First-principles data

Q: What does PBEsol give for MoPt (P4/mmm)?
A: The density of states within about 0.2 eV of the Fermi level is 0.888 states/eV per atom, the mean Fermi velocity is 4.541 10⁵ m/s, the shear modulus (Hill average) is 158.7 GPa, the Young's modulus (Hill average) is 405.6 GPa, the elastic constant C11 is 597.9 GPa and the elastic constant C12 is 105.7 GPa.

Task: estimate the LDA result for WC-type niobium nitride (under 7.5 GPa).
Answer: density of states within about 0.2 eV of the Fermi level 0.128 states/eV per atom

Task: estimate the vdW-DF3-opt1 result for PtCu6Zn (P4/mmm).
Answer: density of states within about 0.2 eV of the Fermi level 0.290 states/eV per atom

Q: What does PBEsol give for SrCo2Ge2 (I4/mmm) (constrained to the SrRu2Ge2 lattice)?
A: The density of states within about 0.2 eV of the Fermi level is 0.651 states/eV per atom, the spin polarisation near the Fermi level is 8.34 %, the largest spin moment on one atom is 0.554 μB, the Drude plasma energy (mean over directions) is 3.886 eV, the Drude plasma energy (in the basal plane) is 4.007 eV and the Drude plasma energy (along c) is 3.631 eV.